Computed values

MoSTe (P3m1), P_S defect (site 1 of 3), 1 of 12 replaced by HSE06+D3(BJ) → energy of substitution 1.38 eV
LaHfRh2 (P4/mmm), Va_Rh (q = 0) defect, 32-atom supercell, referenced to the pure elements by PET-OMat-S (machine-learned potential) → formation energy 1.92 eV
PbSnSSe (11-20) surface (R3m), 6.3 Å slab by DFT-HSE06 (remark: doubtful: the cells may differ in a second way, such as a distortion that only some of them made, so their differences needn't come from the stated change) → electron affinity χ 3.71 eV
PtNi3CuAl3 (P4mm), Fe_Pt defect, 1 of 4 replaced by DFT-HSE06 → near-Fermi-level density of states (DOS, window half-width ≈ 0.4 eV) 0.294 states/eV per atom, spin polarisation in the vicinity of the Fermi level -1.82 %, total spin magnetic moment of the cell 2.447 Bohr magnetons, maximum site-projected spin moment 3.031 Bohr magnetons
TiMoMn4 (F-43m), Ag substituting for Ti, 1 in 4 by DFT-PBEsol → near-Fermi-level density of states (DOS, window half-width ≈ 0.4 eV) 1.320 states/eV per atom
Sc2RhGeSi (010) surface (C2/m), 8.0 Å slab by DFT-r2SCAN → WF 4.12 eV
Zr3CoPtNiAl3 (P3) by DFT (LDA) → near-Fermi-level density of states (DOS, window half-width ≈ 0.4 eV) 0.501 states/eV per atom
Bi8Se3 (C2/m) by r2SCAN+D3(BJ) → a-axis length 7.570 Å, b-axis length 4.352 Å, c lattice constant 21.72 Å
Ti6PdSb (Pm-3) by DFT-HSE06 → bulk modulus B0 139 GPa
thortveitite-type Cd2V2O7 by DFT-HSE06 → harmonic mean of the directional hole effective masses 2.000 mₑ, arithmetic mean of the Voigt and Reuss shear moduli 29.96 GPa, isotropic Young's modulus in the Voigt–Reuss–Hill (VRH) scheme 81.09 GPa, isotropic Poisson ratio (VRH) 0.353, polycrystalline longitudinal elastic wave velocity vl 5.316 km s⁻¹, transverse elastic wave velocity in the polycrystal 2.532 km s⁻¹
Na2LiCoH6 (110) surface (Fm-3m), 4.9 Å slab by DFT-PBEsol → ionization energy 4.04 eV
GeSi2N4 (P2_1/m) by DFT-PBEsol → average electronic part of the relative permittivity 4.547, n_avg (long-wavelength limit, mean over directions) 2.132